IrRu2Fe6Ni3 (Cmmm) by DFT-r2SCAN (remark: doubtful: it includes the strain energy of another functional's geometry) => mixing enthalpy with respect to P4/mmm RuFe2Ni and P4/mmm IrFe2Ni 5.949 meV per atom